At the PET-MAD-S 1.6 (machine-learned potential) level, ordered Ba0.5Ca0.5 (P63/mmc) shows an average volume per atom of 52.5 Å³/atom. According to DFT (PBEsol), In2B3As2Sb3 (Imm2) has an average volume per atom of 21.6 Å³/atom.